DFT results

underdense amorphous InGaZnO4 of density 5.24 g/cm³, O atom (bonded to 2 Ga and 2 Zn; 3.83 Å from the defect) at an O vacancy holding one H (charge +1; as H on metal; the missing O was bonded to 2 In and 2 Zn; nearest metals In at 2.0 Å, Zn at 2.2 Å, In at 2.2 Å, Zn at 2.3 Å and Ga at 3.4 Å) by r²SCAN (remark: not checked against measurements; a learned potential made the glass; without the cell's charged background, about 0.2 eV higher per unit of positive charge; with the core hole its sign may differ) => initial-state O 1s binding-energy shift (relative to its element's mean in the defect-free film) 0.82 eV, initial-state O 1s binding-energy shift (relative to the same atom without the defect) 0.12 eV